Calculated properties

BeAg2SnSe4 [I-4] by r²SCAN => length of lattice vector a 5.992 Å, unit cell dimension c 10.92 Å, ρ_calc 5.584 g cm⁻³, average nearest-neighbour interatomic distance 2.387 Å, minimum distance between any two atoms 2.244 Å